Formula & Space group & Case & Theory & Remark & Result \\
\hline
Al on Pt's site in a stack of monoclinic HfO2(010) between Pt(111) electrodes & - & electrode surface layer at interface 1, local coordination 1×O + 9×Pt, areal concentration 9.4×10¹³ cm⁻² & LAK & one site in one model; run without spin & Bader charge of the Al atom 2.30 e \\
amorphous-phase SrTiO₃ & - & reaction Sr-O + H2O → Sr-OH + H-O of one molecule with one Sr-O bond, one 2.76 Å bond, chosen for its low-lying saddle point, between the attacked Sr (bonded to 7 O) and the leaving O (bonded to 2 Ti and 2 Sr, at 93°, 95° and 135° to the bond) & r2SCAN+rVV10 & barely checked against measurements; a learned potential made the glass; other bonds change too; probably about 0.2 eV too low, to judge by coupled cluster on molecules; the search is unsure in glasses with a metal; the attacked bond doesn't fully break & transition-state energy (relative to the free gas and the empty glass) -0.74 eV; activation barrier (from the molecule's lowest state beside the bond) 0.24 eV \\
phenol adsorbed on bare TiN(100) & - & molecular adsorbate, areal density 0.86 nm⁻² & r2SCAN+rVV10 & this method missed its lab check & adsorption energy (negative if bound) -1.12 eV \\
the reaction 1/2 [IrCl3]2(g) + 5/4 SiH3Cl(g) → IrSi(s) + 1/4 SiHCl3(g) + 7/2 HCl(g) & - & - & optB88-vdW//rev-vdW-DF2 & this method missed its lab check, putting depositions too far uphill & electronic reaction energy -2.73 eV; reaction free energy with each gas at 1 bar (200 °C) -3.93 eV; reaction free energy with each gas at 1 bar (300 °C) -4.16 eV; reaction free energy with each gas at 1 bar (400 °C) -4.40 eV \\
surface reaction MoCl₅* + Al* ⟶ MoCl₄* + AlCl* on the Mo(321) slab & - & - & rev-vdW-DF2 & this method missed its lab check; the barrier may be far too high, as the path may not begin at the reactant's lowest pose & activation barrier from the separately adsorbed reactants 0.84 eV \\
gas-phase abstraction from TiCl₄ by SiCl₃ to form TiCl₃ and SiCl₄ & - & - & CCSD(T)//ωB97X-D3(BJ) & the same calculation in ωB97M-V missed its lab check on transition metals' reaction enthalpies & reaction enthalpy at 298 K -85.9 kJ/mol \\
Si–Si cleavage step in silicon wet etching by aqueous OH⁻ with N(CH₃)₄⁺ (cluster model SiH(SiH₃)₂-SiH₃) & - & with 3 extra water molecules treated explicitly, 1 mol L⁻¹ preassembled etchant, via an associative pathway & LC-ωPBE-D3(BJ)/SMD//B3LYP-D4 & this method missed its lab check & Gibbs energy of the reactant complex relative to the separated reactants (25 °C) 26.3 kJ/mol; Gibbs energy of the first transition state relative to the separated reactants (Si-O forms, 25 °C) 53.0 kJ/mol; Gibbs energy of the first intermediate relative to the separated reactants (adduct, 25 °C) 40.8 kJ/mol; Gibbs energy of the second transition state relative to the separated reactants (Si-Si breaks, 25 °C) 72.5 kJ/mol; Gibbs energy of the second intermediate relative to the separated reactants (with the bond broken and a new group on the center, 25 °C) 56.9 kJ/mol; Gibbs energy of the product complex relative to the separated reactants (25 °C) -45.3 kJ/mol \\
underdense amorphous InGaZnO₄ of density 5.53 g/cm³ & - & In atom (with a share of the trapped electrons; neighbours O at 2.07, 2.10, 2.13 and 2.15 Å; nearest metal In at 3.05 Å; 4.56 Å from the defect) at interstitial H (charge -1; as a hydroxyl; nearest metals Ga at 2.4 Å, Ga at 2.5 Å, Zn at 2.5 Å, Zn at 2.7 Å and In at 2.9 Å) & LAK on r2SCAN geometries & such values missed their lab check, which had only other elements; a learned potential made the glass; metals trap two of the electrons, and in HSE06 such forms are almost never as stable as charge +1; includes a lasting rearrangement of the glass; the sign means little, as η is near 1 & quadrupole coupling C_Q of ¹¹⁵In -112 MHz; field-gradient asymmetry η 0.88 \\
substrate-free Hf₀.₅Zr₀.₅O₂ film 5 cation layers thick, cut parallel to the (1̄11) plane of the monoclinic P21/c crystal & - & alternately stacked Hf and Zr planes, 2 F replacing one O at a coverage of 4 substitution(s) per 44 Å² cell on each face & r2SCAN+rVV10 & not checked against measurements & change from the bulk in the spacing between cation layers 1 and 2 (counted from the face with the higher vacuum level) 4.0 %; change from the bulk in the spacing between cation layers 2 and 3 (counted from the face with the higher vacuum level) 0.1 %; change from the bulk in the spacing between cation layers 3 and 4 (counted from the face with the higher vacuum level) 0.1 %; change from the bulk in the spacing between cation layers 4 and 5 (counted from the face with the higher vacuum level) 5.5 % \\
amorphous 4:2:3 indium-gallium-zinc oxide & - & O atom (bonded to 2 In and 2 Zn; 3.18 Å from the defect) at an O vacancy (charge +2; the missing O was bonded to 2 In, 1 Ga and 1 Zn; nearest metals Zn at 1.8 Å, Ga at 2.5 Å, In at 2.6 Å, In at 2.7 Å and Zn at 3.5 Å) & LAK on r2SCAN geometries & such values missed their lab check; a learned potential made the glass; the structure isn't a minimum in HSE06 & quadrupole coupling C_Q of ¹⁷O -3.92 MHz \\
gaseous CF3COOH & - & name: trifluoroacetic acid & CCSD(T)//ωB97X-D3(BJ) & - & vertical ionization energy 12.07 eV; adiabatic ionization energy 11.61 eV \\
hydroxylated monoclinic HfO2(-111), with 2.3 terminal OH and 2.3 bridging OH per nm² & - & Hf atom (in C9H21HfO3; bonded to 3 O, and to 2 O of the surface) of the adsorbed product of the step O-H* + Hf(OiPr)4 → O-Hf(OiPr)3* + iPrOH, coverage 0.76 per nm² & r2SCAN+rVV10 & the product may have lower forms & shortest bond length Hf-O 1.94 Å; longest bond length Hf-O 2.07 Å; shortest bond length Hf-O (to the surface) 1.92 Å; longest bond length Hf-O (to the surface) 2.15 Å; height above the adsorbate-free surface's top heavy atom 0.8 Å \\
wurtzite AlN co-doped with Be (4.17% of cation sites) and Hf (4.17% of cation sites) & - & zero stress, one Al₄₄Be₂Hf₂N₄₈ special quasirandom structure (SQS) & PBEsol & the same calculation in r2SCAN+rVV10 missed its lab check & optical permittivity perpendicular to c 4.71; optical permittivity along c 4.97 \\
thermal ALD of iridium on (111)-oriented iridium by consecutive exposures to Ir(C₂H₄)₂(acetylacetonate), CH₃CH₂I and H₂ & - & doses: 10 Pa for 2 s then 100 Pa for 10 s then 100 Pa for 10 s, with 5 s purges, acac: acetylacetonate & a mean-field microkinetic model on optB88-vdW//rev-vdW-DF2 (worse than guessing on published processes) & this model missed its lab check; the model has no sink for the precursor's carbon, so any that stays limits growth; no growth of Ir, with solid C favoured; that may be false, as this functional puts deposition too far uphill; not yet steady & net Ir growth per cycle (100 °C) 0.043 atoms/nm² \\
a-Si₃N₄ surface bearing 4.3 NH₂ groups and 4.3 NH groups per nm² & - & reaction [C5H7O2]* + Hf(NMe2)4 → NMe2* + [C5H7O2]Hf(NMe2)3 (Hf(NMe2)4 = tetrakis(dimethylamido)hafnium) at a full inhibitor layer of acetylacetone (enol) (bound by Hacac + NH2* → C5H7O2* + NH3; 3.4 per nm²), less one molecule per cell,, 1.16 nm² slab cell, gas phase at 10 Pa & transition-state theory on optB88-vdW//r2SCAN+rVV10 & not checked against measurements; from a constrained structure, not a true saddle; its edge-sharing tetrahedra may be unusually reactive; one patch of a glass that a learned potential made; the final products' energy is unknown; the slab has a lower form; with estimated vibrations & log10 of the net rate per site in s⁻¹, ignoring competing reactions (150 °C) -40.5; log10 of the net rate per site in s⁻¹, ignoring competing reactions (250 °C) -34.1; log10 of the net rate per site in s⁻¹, ignoring competing reactions (350 °C) -29.7 \\
intermediate in the aqueous cleavage of the Ga-N bond of Ga(OH)2(H2O)-NHGa(OH)2(H2O) (a cluster model of GaN) by H2O2 (keeping its O-O bond) & - & 3 further explicit waters, etchant at 1 mol/L, a path on which the metal first binds the new group; at this point: with the bond whole and a new group other than water on the metal & ωB97M-V/SMD//B3LYP-D4 & - & Ga-N Wiberg bond order (bond to the leaving group) 0.52; intrinsic atomic orbital charge on the central Ga 1.36 e; intrinsic atomic orbital charge on the leaving N -0.95 e \\
amorphous 1:3:6 indium-gallium-zinc oxide & - & O atom (bonded to 1 In, 1 Ga and 1 Zn; to 1 In, 1 Ga and 2 Zn without the defect; 2.65 Å from the defect) at interstitial H (charge -1; as H on metal; nearest metals Zn at 1.7 Å, Zn at 1.7 Å, Zn at 2.9 Å, Ga at 3.0 Å and Zn at 3.3 Å) & r2SCAN & not checked against measurements; a learned potential made the glass; usually not the lowest form at this charge; includes a lasting rearrangement of the glass; without the cell's charged background, about 0.2 eV higher per unit of positive charge; with the core hole its sign may differ & initial-state O 1s binding-energy shift (relative to its element's mean in the defect-free film) -0.22 eV; initial-state O 1s binding-energy shift (relative to the same atom without the defect) -0.15 eV \\
Sc-terminated ScSi(010) slab with P substituted at one Sc site 2.6 Å below the surface & - & axes c < a < b, P relaxes off the site & BEEF-vdW on rescaled rev-vdW-DF2 geometries & the same calculation in rev-vdW-DF2 missed its lab check on pure metals & substitution energy (P taken from gaseous PH3 minus 3/2 H2, Sc returned to solid Sc) 2.63 eV; segregation energy (from the like site 4.8 Å deep, negative if this site is favored) -0.16 eV \\
V_O+2H complex in a-InZnO (In:Zn = 1:1) & - & site-averaged, Fermi level at the conduction band minimum (n-type limit), ½O₂ and ½H₂ references & DD-PBE0 & a learned potential made the glass; not checked against measurements & formation energy (charge +2) 2.33 eV; formation energy (charge 0) 3.91 eV \\
gas-phase dissociative electron attachment e⁻ + HiPr-fmd → iPr-fmd + H⁻ & - & parent molecule: N,N'-diisopropylformamidine & ωB97M-V//ωB97X-D3(BJ) & not checked against measurements & thermochemical threshold energy at 0 K 3.32 eV \\
amorphous Ga-Zn-O with Ga:Zn = 1:1 & - & O atom (bonded to 1 Ga and 2 Zn; 3.94 Å from the defect) at interstitial H (charge +1; as a hydroxyl; nearest metals Zn at 2.4 Å, Zn at 2.4 Å, Zn at 2.5 Å, Ga at 2.6 Å and Ga at 2.7 Å) & LAK on r2SCAN geometries & such values missed their lab check; a learned potential made the glass; includes a lasting rearrangement of the glass & quadrupole coupling C_Q of ¹⁷O 4.84 MHz \\
4H-SiC & P63mc & Sn on C's site, 4H polytype, hexagonal (h) C site, charge +2, no free-carrier scattering, 1e20 defects/cm³, averaged over directions & r2SCAN + T-matrix and Boltzmann transport & this method missed its lab check on dopants that give free carriers; the defect's scattering is probably a little low; rough, as its electronic state depends on the k-points & reduction of the lattice thermal conductivity at 300 K 76 %; added thermal resistivity at 300 K 7.3 m K/kW \\
low quartz (SiO₂) & - & Al atom occupying a Si lattice site next to an As atom occupying a Si lattice site (AlSi–AsSi), charge -1, spin 1/2, about C1 symmetry, nucleus: Si with 4 O at 1.61 to 1.62 Å, 3.12 Å from the atom with the most spin & HSE06 & this charge is never the stable one & net spin on the atom (in its Voronoi cell) 0.004 electrons; net p spin on the atom (in its PAW sphere) 0.001 electrons; net d spin on the atom (in its PAW sphere) 0.003 electrons \\
TiAl₃ & I4/mmm, #139 & unsupported (001) film with a thickness of 0.64 nm, made, D022 structure, 3 atomic layers, both faces Al-terminated, 300 K, current along [110] & r2SCAN & not checked against measurements & ballistic conductance per width 5.29 G₀/nm; ballistic conductance per cross-sectional area 0.639 ×10¹⁵ S/m²; ratio to the bulk's ballistic conductance per area 1.29; ratio to the bulk's conductivity (at the same constant relaxation time) 1.07 \\
atomic H adsorbed on diamond(100)-(2×1), with one H on each dimer atom & - & coverage 0.99 per nm² & ωB97M-V//r2SCAN+rVV10 & not checked against measurements & adsorption energy (negative if bound) 0.04 eV; adsorption energy (against half a free H2 molecule) 2.39 eV \\
transformation of H₂O plus Si(OH)₃(NHSiF₃) into Si(OH)₃(NH₂) plus SiF₃(OH) under aqueous conditions & - & undissociated species, c = 1 mol/L, pure H2O as implicit solvent only & DLPNO-CCSD(T)/CBS//B3LYP-D4 plus ωB97M-V/SMD solvation & checked against only a few measurements & Gibbs energy of reaction at 25 °C -32.3 kJ/mol \\
Cu3Au-type Ir₃Hf & - & structure optimized with r2SCAN & HSE06 + Boltzmann transport with a constant relaxation time & the same calculation in r2SCAN missed its lab check on Hall coefficients for a constant mean free path & ordinary weak-field Hall coefficient at 295 K (negative if electron-like) 3.11 ×10⁻¹⁰ m³/C \\
an isolated pair of neutral Sb and Tl atoms & - & lowest electronic state found, relative to the separate atoms & scalar-relativistic MP2 & not checked against measurements; lacks spin-orbit coupling, which matters here & interaction energy (1.2 Å apart) 145.4 eV; interaction energy (1.3 Å apart) 93.35 eV; interaction energy (1.4 Å apart) 60.22 eV; interaction energy (1.5 Å apart) 38.88 eV; interaction energy (1.6 Å apart) 24.98 eV; interaction energy (1.8 Å apart) 9.842 eV \\
β-Ga₂O₃ twin boundary with twin plane (4̄01) & - & - & PBEsol & not checked against measurements & grain boundary energy 0.891 J/m² \\
H_i in a-In-Ga-O (In:Ga = 1:2) & - & q = +1, O–H group with O–Ga = 2.08, 2.13 Å, O–In = 2.20 Å, H···O = 1.59 Å to the next O & r2SCAN & a learned potential made the glass; this method's wavenumbers just missed their lab check & harmonic O-H stretch wavenumber 2978 cm-1; O-H bond length 1.000 Å; Bader charge of H 0.62 e \\
gas-phase reaction SiCl3(CH2CH2CH3) + Si(OH)(OSiH3)3 → SiCl2(OH)(CH2CH2CH3) + SiCl(OSiH3)3 & - & second reactant: a molecular model of a lone silanol; surface modeled: silica & PW6B95-D3(BJ)//ωB97X-D3(BJ) & not checked against measurements; part of the path wasn't followed, so the barrier may be higher; a lower saddle may exist & activation enthalpy at 298 K (from separated reactants, singlet path) 67.8 kJ/mol \\
aqueous cleavage of the Sn-O bond of Sn(CH3)(OH)2-OSn(OH)2CH3 (a cluster model of a tin-oxo resist) by H2PO4⁻ & - & 1 M etchant, 3 more waters treated explicitly, bond from the metal to the incoming group forms first & ωB97M-V/C-PCM//B3LYP-D4 & this method missed its lab check; the change with temperature is unreliable; the metal has fewer neighbors than in many solids, so may react far more easily than its film; the metal may hold too few waters; ωB97M-V's barriers on metals are below measured ones; forms with a further bridge, which can be much lower, were left out & log10 of the Eyring rate per bond in s⁻¹ (80 °C, 1 mol/L of etchant) 6.8; log10 of the Eyring rate per bond in s⁻¹ (160 °C, 1 mol/L of etchant) 8.0 \\